Compound  Space group  Case  Theory  Outer atoms move out from slab middle (H) [Å]
Cu(NH₃)₂Br  C2/c, #15  (010) facet, terminated by 2 H over H₂Br  r2SCAN+rVV10  -0.01